Calculated properties

[harmonic transition-state theory on optB88-vdW//rev-vdW-DF2] reaction Mo(N(CH3)2)4* → Mo(CH3NCH2)(N(CH3)2)3* + H* on Si-terminated tetragonal MoSi2(112) (remark: the same calculation in rev-vdW-DF2 missed its lab check on barriers): 200 °C forward rate constant, log10(k/s⁻¹) = 1.7, 300 °C forward rate constant, log10(k/s⁻¹) = 3.7, 400 °C forward rate constant, log10(k/s⁻¹) = 5.1, log10 of the reverse rate coefficient in s⁻¹ per surface site at 300 °C, for unit coverages of the reacting species = -0.9, log10 of the fraction of gas-phase collisions with the surface that lead to reaction at 300 °C = 0.0
[DD-PBE0 on HSE06 geometries] alpha-Al2O3 (R-3c), Ge incorporated on the Al sublattice paired with Si incorporated on the Al sublattice (GeAl–SiAl), charge -1, spin 1/2, about C3 symmetry, nucleus: Al with 6 O at 1.84 to 2.01 Å, 4.47 Å from the atom with the most spin, mean of 3 alike (remark: this charge is never the stable one; the isotropic part lacks core polarization): isotropic component of the aluminum-27 hyperfine interaction = 4.74 MHz, axial part b of the aluminum-27 hyperfine interaction (A∥ = A_iso + 2b) = 0.55 MHz